DFT results

r²SCAN+rVV10 on rev-vdW-DF2 geometries run on (-111) face of bare monoclinic ZrO₂, ordered monolayer of the thiol C10H5F17S (R-SH → RS* + H*, R = 1H,1H,2H,2H-perfluorodecyl, H* on a surface anion), 2.25 molecules per nm², 1 per cell (remark: not checked against measurements) finished: SAM formation energy per molecule vs the unfunctionalized surface and gas-phase precursor (negative if exothermic) = -2.35 eV
r²SCAN+rVV10 run on clean Ru(0001) surface, O atom (bonded to H and C, and to Ru of the surface) of intact adsorbed EtOH, coverage 0.99 per nm² finished: length of the O–H bond = 0.97 Å, length of the O–C bond = 1.45 Å, bond length between adsorbate O and surface Ru = 2.25 Å, height above the topmost non-hydrogen atom of the adsorbate-free surface = 2.3 Å
HSE06 at r²SCAN's lattice run on wurtzite ZnO, oxygen interstitial (Oᵢ), charge +1, C1 symmetry, local vibrational mode: the only one, mainly a stretch of O-O (remark: its lab check passed, but had no case like this) finished: harmonic vibrational frequency = 1283 cm⁻¹
r²SCAN on HSE06 geometries run on 4H-SiC (space group P6₃mc, hexagonal), oxygen interstitial (Oᵢ), 4H polytype, charge -1, spin 1/2, about Cs symmetry, nucleus: O with 1 C at 1.41 Å and 2 Si at 1.63 to 2.01 Å, part of the defect, 1.63 Å from the atom with the most spin (remark: this charge is never the stable one; probably depends on the cell's size; in a test radical the isotropic part was over 25% off the all-electron value) finished: isotropic ¹⁷O HFCC = -39.8 MHz, ¹⁷O anisotropic HFCC A_aniso (A∥ = A_iso + 2A_aniso) = -0.35 MHz
r²SCAN + Boltzmann transport with a constant relaxation time run on Li2AuSn (space group F-43m), r2SCAN structure (remark: this method missed its lab check on Hall coefficients for a constant mean free path) finished: weak-field ordinary Hall coefficient at 295 K = 2.22 ×10⁻¹⁰ m³/C
transition-state theory on r²SCAN+rVV10 run on amorphous phase of MgSiO₃, one H2 molecule, at one cell's bottleneck, in a ring of 2 Mg, 3 Si and 5 O atoms, centred 1.98 Å from the nearest atom of the undisturbed glass, closest contact H to O 1.96 Å (remark: not checked against measurements; a learned potential made the glass; bonds of the glass change; uncertain by an order of magnitude or more; a real film may be far more permeable) finished: decimal logarithm of the permeability P (mol m⁻¹ s⁻¹ Pa⁻¹) of that simulation cell in the dilute-gas limit at 25 °C = -31.9, decimal logarithm of the permeability P (mol m⁻¹ s⁻¹ Pa⁻¹) of that simulation cell in the dilute-gas limit at 200 °C = -25.2, decimal logarithm of the permeability P (mol m⁻¹ s⁻¹ Pa⁻¹) of that simulation cell in the dilute-gas limit at 400 °C = -21.7, decimal logarithm of the permeability P (mol m⁻¹ s⁻¹ Pa⁻¹) of that simulation cell in the dilute-gas limit at 900 °C = -18.2
PBEsol on HSE06 geometries run on bixbyite In₂O₃, nitrogen interstitial (Nᵢ), charge +1, spin 1, about C1 symmetry, nucleus: In with 5 O at 2.08 to 2.20 Å and 1 N at 2.25 Å, 2.25 Å from the atom with the most spin finished: NQCC of ¹¹⁵In = 155 MHz, Voronoi spin population of the atom = 0.029 electrons
rev-vdW-DF2 run on Mo(CH2CHCH2)Cp(CO)2 adsorbed on Mo(111) (remark: some starts fell apart, so it may be short-lived) finished: shortest adsorbate-surface Mo-Mo bond length = 2.75 Å, nearest surface Mo distance from adsorbate C = 2.14 Å, nearest surface Mo distance from adsorbate H = 1.93 Å, nearest surface Mo distance from adsorbate O = 2.12 Å, max. C-C bond length (adsorbate) = 1.53 Å, longest Mo–C bond in the adsorbed species = 2.42 Å